baddeleyite-type HfO₂, Ca on the Hf site complexed with C on the O site | DFT (r2SCAN) (remark: the host may rearrange around C_O–Ca_Hf(+1)) | pairing energy (positive means attraction) for C_O••• + Ca_Hf′′ ⇌ (C_O-Ca_Hf)• 2.10 eV